Formula & Symmetry & Case & Method & Remark & Result \\
\hline
BaMgAg & I4/mmm & neutral Ag vacancy, 30-atom cell & r²SCAN+SOC & - & density of states within about 0.4 eV of the Fermi level 0.746 states/eV per atom \\
L12 Rh$_{3}$Ti & - & point defect Cr$_\text{Ti}$, 1 in 8 & BEEF-vdW & - & density of states within about 0.4 eV of the Fermi level 0.908 states/eV per atom \\
Mg3ScZr2 & C2/m & neutral Sc-on-Zr antisite (next to 5 Mg, 1 Sc and 6 Zr), 36-atom cell & MS-B86bl & - & density of states within about 0.4 eV of the Fermi level 0.909 states/eV per atom \\
Mg3Hf3Zr & P63/m & - & r²SCAN+SOC & - & density of states within about 0.4 eV of the Fermi level 0.806 states/eV per atom \\
Co$_{2}$Ru$_{5}$ & R$\bar{3}$m & point defect Ni$_\text{Ru}$ (site 3 of 3), 20% Ni & DFT (r2SCAN) & - & density of states within about 0.4 eV of the Fermi level 1.117 states/eV per atom; spin polarisation near the Fermi level -19.28 %; net spin moment of the cell 5.231 μB; largest spin moment on one atom 1.930 μB \\
Pd$_{6}$Ge$_{2}$Sb & P31m & - & BEEF-vdW & - & density of states within about 0.4 eV of the Fermi level 0.239 states/eV per atom \\
tetragonal Pt$_{2}$Si & - & point defect Co$_\text{Pt}$, 1 in 16 & DFT (r2SCAN) & doubtful: the cell's symmetry or starting geometry may have kept it from a lower structure & density of states within about 0.4 eV of the Fermi level 0.400 states/eV per atom \\
Sc$_{3}$CP & Cmcm & point defect F$_\text{C}$, 1 in 6 & hybrid DFT (HSE06) & doubtful: the average over energy may be far from the value at the Fermi level itself, and can even change the other way & density of states within about 0.4 eV of the Fermi level 0.491 states/eV per atom \\